DFT results

At the r2SCAN+rVV10 level, LiTl2O2F3 in P-3m1 shows a formation energy of -1.56 eV/atom.

According to r2SCAN+U, Mg5NiMnO8 in Immm has a magnetic moment of 0.33 μB/atom.

According to r2SCAN meta-GGA, YNi2Sn2 in P4/nmm has a density of 7.72 g/cm³, an energy above competing phases of 12 meV/atom, a cohesive energy of 4.49 eV/atom and a states at Fermi level of 0.50 per eV per atom.

At the r2SCAN meta-GGA level, LiAgCuF4 in I-4 shows a volume of 13.2 Å³/atom.

According to r2SCAN+rVV10, RbBi2F7 in C2/m has a formation energy of -2.73 eV/atom.

At the r2SCAN meta-GGA level, Zr3Ti2Sn3 in P63/mcm shows a magnetic moment of 0.00 μB/atom.

According to r2SCAN meta-GGA, Cs2HgSn in Cmcm has a density of 5.20 g/cm³ and a cohesive energy of 1.62 eV/atom.

According to HSE06 hybrid DFT, Ba2C2S in P4/nmm has a computed least direct gap of 2.94 eV.

At the r2SCAN meta-GGA level, Ni2MnRhO6 in R3 shows a volume of 9.6 Å³/atom.

At the an optimally tuned hybrid with spin-orbit coupling level, BaAl2S4 in Ama2 shows a computed band gap of 5.74 eV. Experiment gives BaAl2S4 (cubic, Pa-3) a band gap of 4.1 eV.

At the r2SCAN+rVV10 level, Sr3Pd4Pt2Zn6 in I4/mmm shows a volume of 19.1 Å³/atom.

At the r2SCAN+D4 level, C2N2Se2 in P21212 shows a magnetic moment of 0.00 μB/atom.